Calculated properties

[PBEsol] ordered Sc₀.₇₅In₀.₂₅N in P-43m, biaxial ε∥ = +0.5%, (111) plane: calculated E_gap = 2.06 eV
[GW (G₀W₀@PBE)] ordered WSe₁.₅Te₀.₅ in P3m1: calculated E_gap = 1.01 eV
[PBE] ScLiAg₂Cl₆ in Fm-3m, under 4.5 GPa: calculated E_gap = 1.62 eV
[r²SCAN] ScCu2GaO4 in P-3m1, +1.6% uniaxial strain along [0001], other dimensions held: calculated E_gap = 1.29 eV